DFT results

* film of LaMg(100) on ferroelectric orthorhombic hafnium oxide (100): r²SCAN+rVV10 with HSE06 band edges (remark: this method failed a lab check: a barrier's change between two metals on one substrate) electron barrier 1.22 eV, hole barrier 4.82 eV
* NaNi4Cd8 [I4/mmm]: r2SCAN meta-GGA volume 18 Å³/atom
* film of sodium(110) on SmRh(110): r²SCAN+rVV10 work of separation 1.03 J/m², shortest distance across 2.84 Å, contact potential -0.530 eV
* yttrium orthosilicate (111̄)/rhombohedral alumina(0001) interface: r²SCAN+rVV10 with HSE06 band edges valence offset (film less substrate) 0.0190 eV, conduction offset (film less substrate) -1.62 eV
* La-Au-In compound LaAu₄In₂ [No. 139]: r2SCAN meta-GGA bulk modulus 103 GPa
* titanium tritelluride [No. 11]: r²SCAN+rVV10 work of adhesion to MgO(001) by r2SCAN+rVV10 0.38 J/m², energy of the interface with MgO(001) by r2SCAN+rVV10 1.09 J/m²
* film of rubidium sulfide (110) on silicon(110): r²SCAN+rVV10 work of separation 0.929 J/m², shortest distance across 2.18 Å, interface dipole -3.33 eV
* film of TaNi₂(001) on silver gallium sulfide (110): r²SCAN+rVV10 shortest distance across 2.24 Å, interface dipole 0.591 eV
* film of platinum ditelluride (0001) on Cu₃AsS₄(010): r²SCAN+rVV10 with HSE06 band edges (remark: this method failed a lab check: a barrier's change between two metals on one substrate) electron barrier 0.212 eV, hole barrier 0.758 eV
* film of vanadium monoboride (010) on aluminum phosphide (110): r²SCAN+rVV10 shortest distance across 2.15 Å, interface dipole -1.21 eV
* film of ruthenium dioxide (101) on CaAgAs(101̄0): r²SCAN+rVV10 (remark: this method failed a lab check: work of separation) work of separation 1.70 J/m²
* film of niobium phosphide (101) on LaGa₂(101̄1): r²SCAN+rVV10 work of separation 2.40 J/m², shortest distance across 2.56 Å, contact potential 0.794 eV